Ta3NbN4 (P-62m) was studied in DFT-r2SCAN, where its theoretical density equals 12.63 g/cc, its ΔE vs. competing phases equals 0 meV atom⁻¹, its cohesive energy equals 7.54 eV per atom and its DOS at the Fermi level equals 0.09 per eV per atom.